DFT results

1. tetragonal Sn4Pd3IrBa2 in No. 115: r²SCAN electrons per atom (filled shells, Sn 5s) 1.5, band centre from the Fermi level (filled shells, Sn 5s) -7.42 eV, electrons per atom (filled shells, Sn 5p) 2.9, band centre from the Fermi level (filled shells, Sn 5p) -2.77 eV
2. orthorhombic Al2Ba5As6 in No. 55: r2SCAN+rVV10 band centre from the valence band top (filled shells, As 4p) -1.90 eV
3. KUSiO5 in C2/c: r2SCAN+U electron density of states mass 10 m_e, effective density of conduction states at 300 K 7.9e+20 per cm³, distance to the next conduction band of its spin 0.01 eV, hole density of states mass 38 m_e, effective density of valence states at 300 K 5.9e+21 per cm³, distance to the next valence band of its spin 0.89 eV
4. hexagonal Al3Hf3C5 in No. 194: r²SCAN elastic constant (C11) 457 GPa, elastic constant (C12) 121 GPa, elastic constant (C13) 94.0 GPa, elastic constant (C33) 393 GPa, elastic constant (C44) 186 GPa
5. Pt9Ga2Sn in P4/mmm: r²SCAN mean Bader charge (Pt) -0.36 e, mean Bader charge (Ga) 0.99 e, mean Bader charge (Sn) 1.24 e
6. La4CoO8 in Cmmm: r2SCAN+U hole mass (along a) 2.5 m_e, hole mass (along c) 4.6 m_e, hole mass (along b) 5.9 m_e
7. tetragonal Cs2GeI2Cl4 in No. 139: r2SCAN+rVV10 hole mass (in the ab plane) 2.0 m_e, hole mass (along c) 0.85 m_e
8. tetragonal Mg4CaBa3 in No. 123: r²SCAN wavelength (dip in reflectance) 720 nm, reflectance (dip in reflectance) 50 %
9. tetragonal IrSr2SbN in No. 123: r2SCAN+rVV10 energy of formation -0.8 eV/atom
10. orthorhombic Sn6Mg6Sr in No. 71: r²SCAN field gradient Vzz (Sr) -1.94 ×10²¹ V/m², field gradient's asymmetry (Sr) 0.03, quadrupole coupling size (Sr) 14.3 MHz, highest NQR line (Sr) 2.39 MHz
11. cubic Cu3SrO4 in No. 223: r²SCAN electron density of states mass 2.5 m_e, effective density of conduction states at 300 K 1e+20 per cm³, distance to the next conduction band of its spin 0.00 eV, hole mass 2.4 m_e, hole density of states mass 4.5 m_e, effective density of valence states at 300 K 2.4e+20 per cm³
12. cubic Al3Cr in No. 221: r²SCAN interband ε2 (0.5 eV) 25, interband ε2 (0.75 eV) 34, interband ε2 (1 eV) 33, interband ε2 (1.25 eV) 29, interband ε2 (1.5 eV) 25, interband ε2 (2 eV) 27
13. orthorhombic YTe2Se in No. 63: r2SCAN+rVV10 states at the Fermi level 0.15 per eV per atom
14. orthorhombic SnAuCa in No. 62: r²SCAN states at the Fermi level per eV per atom of its element (Ca 3d) 0.25, states at the Fermi level per eV per atom of its element (Au 5d) 0.073, states at the Fermi level per eV per atom of its element (Sn 5s) 0.023, states at the Fermi level per eV per atom of its element (Sn 5p) 0.41
15. orthorhombic RhW3Ta4 in No. 47: r²SCAN shear modulus 102 GPa, Young's modulus 271 GPa, Poisson ratio 0.32, density 17.3 g/cm³, hydrostatic bulk modulus 258 GPa, universal anisotropy index 0.11
16. monoclinic Sr2N2Cl in No. 15: r²SCAN distance to the next valence band of its spin 0.00 eV